RPBE on rescaled rev-vdW-DF2 geometries run on As in place of one Si atom in the top plane of the Si-terminated C49-TiSi2(021) surface, axes a < c < b (remark: the same calculation in rev-vdW-DF2 missed its lab check on pure metals; the real surface would probably be partly covered by its own adatoms) finished: formation energy of substitutional As at the Si site relative to AsH₃(g) − 3/2 H₂(g) and Si(s) = -1.37 eV, solute segregation energy (zero at the corresponding site 5.4 Å deep, negative where this site is more stable) = -1.35 eV